Within DFT (PBEsol), CoPtAl2 in Pmc21 is found to have a bulk modulus K of 166 GPa. TiPtAu in P4/nmm, tetragonal was studied in DFT (PBEsol), where its bulk modulus K equals 200 GPa. Within MACE-MPA-0 (machine-learned potential), Hf4SnPN2 in P-6m2, hexagonal is found to have a bulk modulus K of 154 GPa. Within DFT (PBEsol), Pb2ZrHfO6 in R3m is found to have a bulk modulus K of 135 GPa. Within rVV10, Y2AlInCl8 in P-1, triclinic is found to have a bulk modulus K of 21 GPa. Within DFT (PBEsol), LiGaS2 (lithium gallium disulfide) in P-4m2, tetragonal is found to have a bulk modulus K of 51 GPa. Within MACE-MPA-0 (machine-learned potential), MgPt2Al in I4/mmm, tetragonal is found to have a bulk modulus K of 161 GPa. RbCaIrH6 in F-43m was studied in DFT (LDA), where its bulk modulus K equals 42 GPa. Within DFT (PBEsol), W2GaC in R3m, rhombohedral is found to have a bulk modulus K of 214 GPa. Within DFT (PBEsol), SrGaSb in P3m1, trigonal is found to have a bulk modulus K of 41 GPa. Within DFT (PBEsol), Sr2As2O2Se3 in C2/m, monoclinic is found to have a bulk modulus K of 39 GPa. Within HISS, Pb5SnTe6 in C2/m, monoclinic is found to have a bulk modulus K of 44 GPa. Within DFT (PBEsol), AgLuZn in P-62m, hexagonal is found to have a bulk modulus K of 90 GPa. InAlGa2Sb4 in I-4 was studied in DFT (PBEsol), where its bulk modulus K equals 50 GPa. Within WC, TiHf2O6 in P-31m, trigonal is found to have a bulk modulus K of 221 GPa. Within PET-MAD-S 1.6 (machine-learned potential), In7P3As3Sb in R3m is found to have a bulk modulus K of 57 GPa. Within PET-OMAD-S (machine-learned potential), Zr3Pt2LiZn3 in P-62m, hexagonal is found to have a bulk modulus K of 116 GPa. SrMg2Cu2 in I4/mmm, tetragonal was studied in MACE-MPA-0 (machine-learned potential), where its bulk modulus K equals 39 GPa. ScInAl2N4 in P2/m, monoclinic was studied in DFT (PBEsol), where its bulk modulus K equals 223 GPa. Cs2RbGaF6 in R-3, rhombohedral was studied in DFT (PBEsol), where its bulk modulus K equals 37 GPa. MgVI4 in R-3m was studied in rVV10, where its bulk modulus K equals 22 GPa. Al5P4As in I-4, tetragonal was studied in DFT (PBEsol), where its bulk modulus K equals 84 GPa. Hf3ZrV4Sn4 in Amm2, orthorhombic was studied in SevenNet-0 (machine-learned potential) (remark: doubtful: it relaxed to a cell whose proportions differ from the given one's by over 8%), where its bulk modulus K equals 88 GPa. Within PET-MAD-S 1.6 (machine-learned potential), Sr3GeN3 in R-3, rhombohedral is found to have a bulk modulus K of 69 GPa. NiPtPb2 in P-3m1, trigonal was studied in hybrid DFT (HSE06), where its bulk modulus K equals 106 GPa. Within PET-OMat-S (machine-learned potential), BaZn3Ga in I4mm, tetragonal is found to have a bulk modulus K of 42 GPa. Within HSEsol, Co2NiGa in F-43m (remark: doubtful: the cell is unstable against strain in DFT) is found to have a bulk modulus K of 209 GPa. LuSc2InN4 in P4/mmm, tetragonal was studied in DFT (PBEsol), where its bulk modulus K equals 195 GPa. Within hybrid DFT (HSE06), SrCa2LaNi in P4/mmm is found to have a bulk modulus K of 27 GPa. MgZnAsI in R-3m, rhombohedral was studied in rVV10, where its bulk modulus K equals 32 GPa. Within optB88-vdW, ZnCdHg2S4 in I-4 is found to have a bulk modulus K of 57 GPa. Within PET-OMAD-S (machine-learned potential), NaInO2 (sodium indate) in R-3m, rhombohedral is found to have a bulk modulus K of 93 GPa.